With PBEsol (partly with r²SCAN force constants) + T-matrix and Boltzmann transport, we obtain for a F substitutional on N in hexagonal indium nitride (charge state +2, free-carrier scattering neglected, defect concentration 1 × 10²⁰ cm⁻³, directionally averaged) (remark: the same calculation in r2SCAN missed its lab check on dopants that give free carriers; the defect's scattering is probably a little low; the host's gap nearly or wholly closes in this functional) a κ_L (300 K, defect IFC perturbation only) of 53.5 W/m·K. With CCSD(T)//ωB97X-D3(BJ), we obtain for gas-phase negative ion formation via e⁻ + TaHCl → TaH⁻ + Cl (remark: not checked against measurements; a ground state's spin is unsure) an E_th (thermochemical, 0 K) of 3.92 eV.